Relaxed structures from a DFT study of In on Pd's site at the 1/2⟨110⟩ edge dislocation in Pd (Fm-3m)

They can include metastable forms and reference structures, such as a clean host or a free molecule. Learned potentials proposed many of the starting structures, and made any amorphous part.

The defect in the dipole's cell (InPd743), relaxed in PBEsol with the first 502 atoms held:
744
Lattice="42.7653 0 0 0.0709 26.8455 2.3746 0 0 9.4982" pbc="T T T"
Pd 17.099 1.223 0.717
Pd 42.672 1.163 0.729
Pd 2.759 1.301 0.702
Pd 5.615 1.403 0.681
Pd 8.49 1.445 0.675
Pd 11.375 1.429 0.677
Pd 14.242 1.353 0.69
Pd 28.56 7.422 0.691
Pd 31.296 7.415 0.692
Pd 34.032 7.45 0.688
Pd 25.825 7.469 0.686
Pd 36.768 7.527 0.678
Pd 23.094 7.56 0.677
Pd 17.703 7.836 0.699
Pd 2.09 7.926 0.721
Pd 34.149 0.783 0.792
Pd 36.985 0.884 0.775
Pd 39.826 1.018 0.753
Pd 15.075 7.994 0.783
Pd 4.701 8.055 0.832
Pd 12.482 8.064 0.921
Pd 9.889 8.043 1.013
Pd 7.291 8.064 0.969
Pd 1.243 3.424 1.444
Pd 15.761 3.484 1.424
Pd 4.111 3.552 1.403
Pd 7.01 3.616 1.367
Pd 9.948 3.619 1.358
Pd 12.875 3.589 1.381
Pd 29.904 2.946 1.537
Pd 27.099 2.981 1.532
Pd 32.707 2.965 1.535
Pd 35.514 3.035 1.523
Pd 24.288 3.066 1.517
Pd 38.33 3.146 1.502
Pd 21.464 3.19 1.493
Pd 18.623 3.336 1.463
Pd 41.16 3.28 1.475
Pd 32.646 9.678 1.485
Pd 35.349 9.732 1.488
Pd 38.043 9.832 1.492
Pd 19.187 10.027 1.525
Pd 40.721 9.968 1.505
Pd 0.616 10.122 1.538
Pd 16.535 10.191 1.566
Pd 3.267 10.27 1.586
Pd 5.924 10.349 1.65
Pd 13.882 10.313 1.624
Pd 37.923 16.639 1.573
Pd 40.577 16.795 1.613
Pd 0.483 16.94 1.633
Pd 3.171 17.056 1.639
Pd 5.872 17.128 1.643
Pd 11.281 17.143 1.644
Pd 13.982 17.092 1.639
Pd 8.577 17.154 1.645
Pd 11.226 10.348 1.686
Pd 8.577 10.352 1.699
Pd 8.475 5.786 1.98
Pd 11.438 5.781 2
Pd 14.426 5.729 2.107
Pd 5.493 5.775 2.059
Pd 39.642 5.413 2.242
Pd 20.17 5.457 2.229
Pd 42.453 5.544 2.21
Pd 17.334 5.599 2.187
Pd 2.546 5.68 2.16
Pd 25.754 5.236 2.28
Pd 28.529 5.183 2.29
Pd 31.3 5.176 2.292
Pd 34.073 5.216 2.284
Pd 22.97 5.331 2.259
Pd 36.852 5.298 2.267
Pd 36.66 12.037 2.307
Pd 39.332 12.167 2.324
Pd 41.996 12.32 2.348
Pd 4.317 26.004 2.342
Pd 12.827 26.043 2.337
Pd 7.152 26.075 2.332
Pd 9.99 26.089 2.332
Pd 1.894 12.47 2.375
Pd 15.253 12.525 2.39
Pd 4.564 12.58 2.404
Pd 7.238 12.622 2.434
Pd 9.909 12.623 2.443
Pd 12.581 12.602 2.422
Pd 39.099 18.989 2.442
Pd 4.473 19.346 2.444
Pd 7.209 19.397 2.438
Pd 9.945 19.406 2.438
Pd 12.681 19.374 2.441
Pd 35.701 25.475 2.435
Pd 38.553 25.603 2.409
Pd 41.402 25.748 2.385
Pd 1.48 25.888 2.362
Pd 15.665 25.943 2.352
Pd 41.786 19.131 2.461
Pd 1.74 19.254 2.455
Pd 9.933 1.444 3.05
Pd 21.734 7.62 3.048
Pd 38.132 7.58 3.047
Pd 40.849 7.706 3.042
Pd 38.405 0.949 3.139
Pd 18.526 1.148 3.105
Pd 41.248 1.09 3.115
Pd 1.333 1.235 3.09
Pd 15.671 1.293 3.078
Pd 4.186 1.359 3.065
Pd 7.05 1.432 3.051
Pd 12.811 1.399 3.056
Pd 27.192 7.44 3.064
Pd 29.928 7.414 3.066
Pd 32.664 7.428 3.065
Pd 24.458 7.51 3.056
Pd 35.4 7.484 3.058
Pd 0.767 7.849 3.065
Pd 19.036 7.759 3.056
Pd 16.382 7.917 3.107
Pd 3.401 8 3.143
Pd 37.971 14.367 3.131
Pd 32.732 0.751 3.17
Pd 35.567 0.828 3.159
Pd 13.777 8.047 3.224
Pd 40.634 14.519 3.158
Pd 0.533 14.671 3.181
Pd 3.207 14.797 3.197
Pd 13.942 14.833 3.203
Pd 5.89 14.87 3.212
Pd 8.575 14.893 3.223
Pd 11.259 14.882 3.219
Pd 3.027 21.535 3.233
Pd 5.805 21.612 3.218
Pd 8.577 21.646 3.212
Pd 11.348 21.633 3.215
Pd 14.124 21.575 3.226
Pd 5.997 8.076 3.279
Pd 37.345 21.156 3.336
Pd 40.196 21.293 3.289
Pd 0.238 21.423 3.258
Pd 8.589 8.047 3.383
Pd 11.187 8.053 3.356
Pd 8.476 3.621 3.733
Pd 11.417 3.611 3.74
Pd 17.194 3.412 3.819
Pd 42.581 3.352 3.835
Pd 2.674 3.493 3.799
Pd 14.322 3.546 3.776
Pd 5.555 3.595 3.758
Pd 31.305 2.949 3.912
Pd 25.695 3.018 3.901
Pd 28.502 2.957 3.91
Pd 34.11 2.994 3.905
Pd 22.878 3.124 3.88
Pd 36.921 3.086 3.888
Pd 39.743 3.211 3.863
Pd 20.046 3.261 3.853
Pd 33.998 9.699 3.861
Pd 36.698 9.776 3.864
Pd 39.384 9.897 3.871
Pd 42.053 10.044 3.894
Pd 17.86 10.109 3.918
Pd 1.941 10.2 3.935
Pd 4.595 10.321 3.991
Pd 12.553 10.34 4.032
Pd 15.209 10.262 3.968
Pd 39.249 16.718 3.97
Pd 41.91 16.87 4
Pd 1.825 17.003 4.012
Pd 4.52 17.098 4.015
Pd 7.224 17.146 4.019
Pd 12.632 17.124 4.016
Pd 9.929 17.153 4.02
Pd 41.49 23.557 4.024
Pd 1.553 23.69 3.998
Pd 15.594 23.741 3.99
Pd 4.367 23.796 3.978
Pd 12.782 23.831 3.973
Pd 7.174 23.86 3.968
Pd 9.977 23.872 3.967
Pd 9.901 10.349 4.076
Pd 7.252 10.355 4.055
Pd 38.644 23.414 4.054
Pd 6.989 5.788 4.382
Pd 9.954 5.783 4.352
Pd 12.933 5.767 4.423
Pd 4.006 5.738 4.491
Pd 15.892 5.67 4.529
Pd 24.363 5.279 4.645
Pd 21.572 5.391 4.62
Pd 38.245 5.352 4.63
Pd 18.758 5.527 4.585
Pd 41.043 5.477 4.601
Pd 1.108 5.613 4.563
Pd 27.142 5.204 4.661
Pd 29.914 5.174 4.666
Pd 32.686 5.19 4.664
Pd 35.461 5.252 4.652
Pd 35.319 11.989 4.675
Pd 37.998 12.097 4.69
Pd 40.665 12.242 4.71
Pd 0.562 12.397 4.736
Pd 42.824 25.82 4.747
Pd 17.086 25.878 4.738
Pd 2.899 25.951 4.726
Pd 5.735 26.046 4.71
Pd 14.246 25.999 4.718
Pd 8.571 26.089 4.706
Pd 11.409 26.073 4.708
Pd 3.228 12.533 4.763
Pd 16.587 12.46 4.75
Pd 5.901 12.609 4.794
Pd 8.574 12.625 4.817
Pd 11.244 12.617 4.81
Pd 13.917 12.572 4.78
Pd 37.772 18.913 4.79
Pd 40.437 19.062 4.831
Pd 0.378 19.195 4.834
Pd 3.105 19.305 4.824
Pd 14.048 19.342 4.819
Pd 5.841 19.377 4.815
Pd 8.577 19.406 4.812
Pd 11.313 19.395 4.813
Pd 37.128 25.535 4.797
Pd 39.978 25.675 4.771
Pd 5.615 1.403 5.43
Pd 8.49 1.445 5.424
Pd 11.375 1.429 5.426
Pd 14.242 1.353 5.44
Pd 28.56 7.422 5.44
Pd 31.296 7.415 5.441
Pd 34.032 7.45 5.437
Pd 25.825 7.469 5.435
Pd 36.768 7.527 5.427
Pd 23.094 7.56 5.426
Pd 39.493 7.641 5.417
Pd 20.381 7.686 5.423
Pd 17.703 7.836 5.448
Pd 42.196 7.776 5.423
Pd 34.149 0.783 5.541
Pd 36.985 0.884 5.524
Pd 39.826 1.018 5.502
Pd 17.099 1.223 5.466
Pd 42.672 1.163 5.478
Pd 2.759 1.301 5.452
Pd 2.09 7.926 5.47
Pd 15.075 7.994 5.532
Pd 36.638 14.301 5.492
Pd 39.303 14.441 5.519
Pd 41.965 14.597 5.545
Pd 4.701 8.055 5.581
Pd 1.869 14.739 5.564
Pd 4.548 14.841 5.579
Pd 15.282 14.788 5.569
Pd 7.233 14.886 5.593
Pd 9.917 14.891 5.597
Pd 12.601 14.864 5.586
Pd 41.603 21.359 5.647
Pd 1.634 21.482 5.619
Pd 4.417 21.579 5.599
Pd 7.191 21.635 5.588
Pd 9.963 21.645 5.587
Pd 12.735 21.609 5.594
Pd 7.291 8.064 5.718
Pd 12.482 8.064 5.67
Pd 38.778 21.224 5.683
Pd 9.889 8.043 5.763
Pd 7.01 3.616 6.116
Pd 9.948 3.619 6.107
Pd 12.875 3.589 6.13
Pd 21.464 3.19 6.242
Pd 18.623 3.336 6.212
Pd 41.16 3.28 6.225
Pd 1.243 3.424 6.193
Pd 15.761 3.484 6.173
Pd 4.111 3.552 6.153
Pd 32.646 9.678 6.234
Pd 35.349 9.732 6.237
Pd 38.043 9.832 6.241
Pd 29.904 2.946 6.286
Pd 27.099 2.981 6.281
Pd 32.707 2.965 6.284
Pd 35.514 3.035 6.272
Pd 24.288 3.066 6.266
Pd 38.33 3.146 6.251
Pd 19.187 10.027 6.274
Pd 40.721 9.968 6.254
Pd 0.616 10.122 6.287
Pd 16.535 10.191 6.316
Pd 3.267 10.27 6.336
Pd 37.923 16.639 6.322
Pd 5.771 23.834 6.346
Pd 8.575 23.873 6.341
Pd 11.379 23.858 6.343
Pd 5.924 10.349 6.399
Pd 11.226 10.348 6.435
Pd 13.882 10.313 6.373
Pd 8.577 10.352 6.448
Pd 40.577 16.795 6.362
Pd 0.483 16.94 6.382
Pd 3.171 17.056 6.388
Pd 5.872 17.128 6.392
Pd 11.281 17.143 6.393
Pd 13.982 17.092 6.388
Pd 8.577 17.154 6.395
Pd 37.213 23.344 6.448
Pd 40.069 23.486 6.413
Pd 0.141 23.626 6.385
Pd 2.961 23.748 6.362
Pd 14.187 23.792 6.355
Pd 8.475 5.786 6.729
Pd 11.438 5.781 6.749
Pd 5.493 5.775 6.808
Pd 17.334 5.599 6.937
Pd 2.546 5.68 6.909
Pd 14.426 5.729 6.856
Pd 25.754 5.236 7.029
Pd 28.529 5.183 7.039
Pd 31.3 5.176 7.041
Pd 34.073 5.216 7.034
Pd 22.97 5.331 7.008
Pd 36.852 5.298 7.016
Pd 39.642 5.413 6.991
Pd 20.17 5.457 6.978
Pd 42.453 5.544 6.959
Pd 36.66 12.037 7.057
Pd 39.332 12.167 7.073
Pd 41.996 12.32 7.097
Pd 1.894 12.47 7.124
Pd 15.253 12.525 7.139
Pd 41.402 25.748 7.134
Pd 1.48 25.888 7.111
Pd 15.665 25.943 7.102
Pd 4.317 26.004 7.091
Pd 12.827 26.043 7.086
Pd 7.152 26.075 7.082
Pd 9.99 26.089 7.081
Pd 4.564 12.58 7.153
Pd 7.238 12.622 7.183
Pd 9.909 12.623 7.192
Pd 12.581 12.602 7.171
Pd 39.099 18.989 7.191
Pd 41.786 19.131 7.21
Pd 1.74 19.254 7.204
Pd 4.473 19.346 7.193
Pd 7.209 19.397 7.187
Pd 9.945 19.406 7.187
Pd 12.681 19.374 7.19
Pd 35.701 25.475 7.185
Pd 38.553 25.603 7.159
Pd 1.333 1.235 7.839
Pd 15.671 1.293 7.827
Pd 4.186 1.359 7.814
Pd 7.05 1.432 7.799
Pd 9.933 1.444 7.799
Pd 12.811 1.399 7.805
Pd 27.192 7.44 7.813
Pd 29.928 7.414 7.815
Pd 32.664 7.428 7.814
Pd 24.458 7.51 7.805
Pd 35.4 7.484 7.807
Pd 21.734 7.62 7.797
Pd 38.132 7.58 7.796
Pd 40.849 7.706 7.791
Pd 0.767 7.849 7.814
Pd 19.036 7.759 7.804
Pd 32.732 0.751 7.919
Pd 35.567 0.828 7.908
Pd 38.405 0.949 7.887
Pd 18.526 1.148 7.854
Pd 41.248 1.09 7.864
Pd 16.382 7.917 7.856
Pd 3.401 8 7.892
Pd 37.971 14.367 7.88
Pd 40.634 14.519 7.907
Pd 0.533 14.671 7.93
Pd 3.207 14.797 7.946
Pd 13.777 8.047 7.973
Pd 5.997 8.076 8.028
Pd 13.942 14.833 7.953
Pd 5.89 14.87 7.961
Pd 8.575 14.893 7.972
Pd 11.259 14.883 7.968
Pd 40.196 21.293 8.038
Pd 0.238 21.423 8.007
Pd 3.027 21.535 7.982
Pd 5.805 21.612 7.967
Pd 8.577 21.646 7.961
Pd 11.348 21.633 7.964
Pd 14.124 21.575 7.975
Pd 8.589 8.047 8.132
Pd 11.187 8.053 8.105
Pd 37.345 21.156 8.085
Pd 2.674 3.493 8.548
Pd 14.322 3.546 8.525
Pd 5.555 3.595 8.507
Pd 8.476 3.621 8.482
Pd 11.417 3.611 8.489
Pd 22.878 3.124 8.629
Pd 36.921 3.086 8.637
Pd 39.743 3.211 8.612
Pd 20.046 3.261 8.602
Pd 17.194 3.412 8.568
Pd 42.581 3.352 8.584
Pd 33.998 9.699 8.61
Pd 36.698 9.776 8.613
Pd 39.384 9.897 8.62
Pd 42.053 10.044 8.642
Pd 31.305 2.949 8.66
Pd 25.695 3.018 8.65
Pd 28.502 2.957 8.659
Pd 34.11 2.994 8.654
Pd 17.86 10.109 8.667
Pd 1.941 10.2 8.684
Pd 4.595 10.321 8.74
Pd 15.209 10.262 8.717
Pd 39.249 16.718 8.719
Pd 41.91 16.87 8.749
Pd 1.553 23.69 8.748
Pd 15.594 23.741 8.739
Pd 4.367 23.796 8.727
Pd 12.782 23.831 8.722
Pd 7.174 23.86 8.717
Pd 9.977 23.872 8.716
Pd 9.901 10.349 8.825
Pd 12.553 10.34 8.781
Pd 7.252 10.355 8.804
Pd 1.825 17.003 8.761
Pd 4.52 17.098 8.764
Pd 7.224 17.146 8.768
Pd 12.632 17.124 8.765
Pd 9.929 17.153 8.769
Pd 38.644 23.414 8.804
Pd 41.49 23.557 8.773
Pd 6.989 5.788 9.131
Pd 9.954 5.783 9.101
Pd 4.006 5.738 9.24
Pd 12.933 5.767 9.172
Pd 18.758 5.527 9.334
Pd 1.108 5.613 9.312
Pd 15.892 5.67 9.278
Pd 27.142 5.204 9.41
Pd 29.914 5.174 9.415
Pd 32.686 5.19 9.413
Pd 24.363 5.279 9.394
Pd 35.461 5.252 9.401
Pd 21.572 5.391 9.368
Pd 38.245 5.352 9.379
Pd 41.043 5.477 9.35
Pd 35.319 11.989 9.424
Pd 37.998 12.097 9.438
Pd 40.665 12.242 9.459
Pd 0.562 12.397 9.485
Pd 3.228 12.533 9.512
Pd 16.587 12.46 9.499
Pd 5.901 12.609 9.543
Pd 13.917 12.572 9.529
Pd 37.772 18.913 9.539
Pd 37.128 25.535 9.546
Pd 39.978 25.675 9.52
Pd 42.824 25.82 9.496
Pd 17.086 25.878 9.487
Pd 2.899 25.951 9.474
Pd 5.735 26.046 9.459
Pd 14.246 25.999 9.467
Pd 8.571 26.089 9.455
Pd 11.409 26.073 9.457
Pd 8.574 12.625 9.566
Pd 11.244 12.617 9.559
Pd 40.437 19.062 9.58
Pd 0.378 19.195 9.583
Pd 3.105 19.305 9.573
Pd 14.048 19.342 9.568
Pd 5.841 19.377 9.564
Pd 8.577 19.406 9.561
Pd 11.313 19.395 9.562
Pd 39.493 7.641 10.166
Pd 20.381 7.686 10.172
Pd 42.196 7.776 10.172
Pd 36.638 14.301 10.241
Pd 39.303 14.441 10.268
Pd 41.965 14.597 10.294
Pd 1.869 14.739 10.313
Pd 4.548 14.841 10.328
Pd 15.282 14.788 10.318
Pd 7.233 14.886 10.342
Pd 9.917 14.891 10.346
Pd 12.601 14.864 10.335
Pd 4.417 21.579 10.348
Pd 7.191 21.635 10.337
Pd 9.963 21.645 10.336
Pd 12.735 21.609 10.343
Pd 38.778 21.224 10.432
Pd 41.603 21.359 10.396
Pd 1.634 21.482 10.368
Pd 0.141 23.626 11.134
Pd 2.961 23.748 11.111
Pd 5.771 23.834 11.095
Pd 14.187 23.792 11.104
Pd 8.575 23.873 11.09
Pd 11.379 23.858 11.092
Pd 37.213 23.344 11.197
Pd 40.069 23.486 11.162
Pd 19.952 1.072 0.744
Pd 28.478 0.747 0.795
Pd 31.318 0.736 0.798
Pd 25.639 0.812 0.787
Pd 22.798 0.928 0.768
Pd 27.238 9.689 1.488
Pd 29.942 9.665 1.484
Pd 24.539 9.758 1.494
Pd 21.853 9.872 1.502
Pd 24.643 16.527 1.521
Pd 27.314 16.466 1.459
Pd 32.615 16.463 1.456
Pd 35.272 16.507 1.519
Pd 21.991 16.683 1.574
Pd 19.336 16.849 1.609
Pd 16.667 16.992 1.628
Pd 28.678 18.774 2.129
Pd 31.285 18.766 2.129
Pd 33.871 18.745 2.243
In 26.059 18.798 2.24
Pd 28.609 11.933 2.285
Pd 31.293 11.927 2.282
Pd 25.926 11.977 2.3
Pd 33.978 11.956 2.293
Pd 23.246 12.07 2.316
Pd 20.579 12.218 2.334
Pd 17.918 12.383 2.361
Pd 36.462 18.836 2.373
Pd 23.441 18.877 2.373
Pd 20.797 19.039 2.437
Pd 15.408 19.3 2.448
Pd 27.082 25.421 2.447
Pd 24.217 25.516 2.428
Pd 21.361 25.653 2.402
Pd 18.51 25.805 2.376
Pd 18.117 19.185 2.454
Pd 29.97 25.385 2.456
Pd 32.845 25.396 2.454
Pd 21.375 0.998 3.132
Pd 27.285 14.212 3.079
Pd 29.956 14.196 3.06
Pd 32.628 14.2 3.073
Pd 35.302 14.249 3.103
Pd 24.61 14.276 3.111
Pd 21.944 14.411 3.135
Pd 29.899 0.733 3.172
Pd 27.059 0.771 3.166
Pd 24.219 0.864 3.153
Pd 19.283 14.576 3.16
Pd 16.618 14.727 3.184
Pd 16.908 21.477 3.25
Pd 22.562 21.205 3.328
Pd 19.713 21.346 3.281
Pd 25.506 21.113 3.449
Pd 34.415 21.051 3.431
Pd 31.434 21.033 3.521
Pd 28.485 21.05 3.522
Pd 28.637 16.473 3.814
Pd 31.287 16.466 3.809
Pd 25.888 9.718 3.865
Pd 28.589 9.674 3.86
Pd 31.294 9.667 3.859
Pd 23.194 9.81 3.872
Pd 20.517 9.947 3.886
Pd 25.977 16.488 3.877
Pd 33.942 16.474 3.862
Pd 23.318 16.603 3.927
Pd 36.598 16.565 3.923
Pd 20.665 16.768 3.968
Pd 18.004 16.925 3.996
Pd 15.326 17.048 4.009
Pd 21.264 23.466 4.048
Pd 18.421 23.614 4.016
Pd 27.038 23.243 4.13
Pd 32.892 23.207 4.136
Pd 24.119 23.335 4.086
Pd 35.781 23.281 4.095
Pd 29.966 23.208 4.151
Pd 29.969 18.777 4.486
Pd 32.568 18.75 4.549
Pd 27.369 18.762 4.569
Pd 27.267 11.95 4.667
Pd 29.95 11.929 4.656
Pd 32.635 11.937 4.661
Pd 24.585 12.015 4.684
Pd 21.912 12.142 4.699
Pd 19.248 12.301 4.721
Pd 24.752 18.81 4.705
Pd 35.159 18.774 4.688
Pd 22.133 18.96 4.78
Pd 19.47 19.116 4.825
Pd 16.769 19.248 4.828
Pd 28.526 25.396 4.826
Pd 31.409 25.38 4.831
Pd 34.276 25.427 4.822
Pd 25.646 25.46 4.813
Pd 22.783 25.586 4.793
Pd 19.933 25.73 4.764
Pd 28.62 14.203 5.441
Pd 31.291 14.196 5.437
Pd 28.477 0.744 5.543
Pd 31.316 0.735 5.547
Pd 25.639 0.811 5.535
Pd 22.799 0.926 5.518
Pd 19.951 1.072 5.494
Pd 25.947 14.23 5.476
Pd 33.965 14.216 5.462
Pd 23.277 14.337 5.499
Pd 20.614 14.494 5.523
Pd 17.952 14.656 5.547
Pd 18.307 21.415 5.639
Pd 15.514 21.531 5.612
Pd 24.007 21.139 5.743
Pd 21.129 21.274 5.675
Pd 35.893 21.094 5.75
Pd 29.963 21.038 5.901
Pd 32.92 21.032 5.861
Pd 26.996 21.057 5.858
Pd 27.238 9.69 6.237
Pd 29.942 9.666 6.232
Pd 24.539 9.757 6.242
Pd 27.309 16.478 6.213
Pd 29.962 16.472 6.177
Pd 32.613 16.464 6.206
Pd 21.853 9.874 6.251
Pd 24.647 16.538 6.275
Pd 35.271 16.508 6.269
Pd 21.993 16.685 6.323
Pd 19.339 16.851 6.359
Pd 16.669 16.993 6.378
Pd 22.693 23.391 6.443
Pd 19.84 23.54 6.407
Pd 17.005 23.682 6.376
Pd 28.496 23.215 6.513
Pd 31.431 23.201 6.522
Pd 34.34 23.233 6.492
Pd 25.574 23.266 6.477
Pd 28.674 18.771 6.887
Pd 31.272 18.768 6.878
Pd 28.609 11.934 7.034
Pd 31.293 11.928 7.03
Pd 33.978 11.956 7.042
Pd 33.863 18.744 6.991
Pd 26.065 18.769 6.992
Pd 25.925 11.973 7.052
Pd 23.247 12.072 7.065
Pd 20.578 12.218 7.083
Pd 17.917 12.383 7.109
Pd 36.461 18.836 7.121
Pd 23.447 18.877 7.11
Pd 18.509 25.805 7.126
Pd 20.812 19.041 7.187
Pd 18.126 19.186 7.204
Pd 15.41 19.3 7.198
Pd 27.082 25.418 7.191
Pd 29.965 25.38 7.203
Pd 32.844 25.395 7.204
Pd 24.217 25.512 7.177
Pd 21.359 25.654 7.154
Pd 27.286 14.211 7.83
Pd 29.958 14.195 7.809
Pd 32.628 14.2 7.822
Pd 29.897 0.733 7.92
Pd 27.058 0.772 7.915
Pd 24.22 0.864 7.902
Pd 21.377 0.996 7.88
Pd 35.303 14.249 7.852
Pd 24.61 14.277 7.862
Pd 21.942 14.41 7.885
Pd 19.282 14.576 7.909
Pd 16.618 14.727 7.933
Pd 19.715 21.346 8.031
Pd 16.91 21.476 7.999
Pd 22.562 21.2 8.079
Pd 34.413 21.05 8.18
Pd 25.497 21.084 8.165
Pd 28.489 21.047 8.255
Pd 31.434 21.032 8.27
Pd 25.887 9.717 8.614
Pd 28.59 9.671 8.608
Pd 31.294 9.666 8.607
Pd 23.194 9.809 8.62
Pd 20.517 9.945 8.634
Pd 25.98 16.497 8.614
Pd 28.638 16.47 8.563
Pd 31.287 16.466 8.559
Pd 33.942 16.474 8.611
Pd 23.319 16.602 8.675
Pd 36.598 16.565 8.671
Pd 20.668 16.769 8.718
Pd 18.006 16.926 8.744
Pd 15.326 17.048 8.757
Pd 24.136 23.321 8.835
Pd 35.78 23.28 8.844
Pd 21.268 23.464 8.798
Pd 18.421 23.614 8.765
Pd 27.029 23.238 8.867
Pd 29.96 23.207 8.898
Pd 32.89 23.207 8.885
Pd 29.973 18.777 9.242
Pd 32.571 18.75 9.298
Pd 27.37 18.767 9.281
Pd 27.267 11.946 9.415
Pd 29.953 11.922 9.403
Pd 32.636 11.936 9.409
Pd 24.585 12.014 9.432
Pd 21.909 12.134 9.446
Pd 24.757 18.807 9.415
Pd 35.16 18.773 9.436
Pd 19.247 12.3 9.47
Pd 22.141 18.959 9.537
Pd 22.79 25.579 9.539
Pd 19.935 25.729 9.514
Pd 19.474 19.116 9.574
Pd 16.77 19.247 9.575
Pd 28.521 25.393 9.574
Pd 31.406 25.38 9.579
Pd 34.275 25.427 9.571
Pd 25.649 25.458 9.562
Pd 25.948 14.234 10.218
Pd 28.627 14.189 10.187
Pd 31.294 14.192 10.186
Pd 33.966 14.216 10.211
Pd 23.271 14.326 10.244
Pd 20.611 14.491 10.271
Pd 17.951 14.655 10.296
Pd 21.134 21.273 10.427
Pd 18.308 21.414 10.388
Pd 15.515 21.53 10.36
Pd 24.02 21.142 10.489
Pd 35.894 21.093 10.499
Pd 32.919 21.031 10.611
Pd 27.028 21.079 10.588
Pd 29.961 21.042 10.652
Pd 29.963 16.467 10.927
Pd 17.006 23.681 11.125
Pd 34.34 23.233 11.24
Pd 25.581 23.27 11.232
Pd 22.698 23.391 11.189
Pd 19.842 23.539 11.154
Pd 28.502 23.227 11.272
Pd 31.431 23.204 11.271
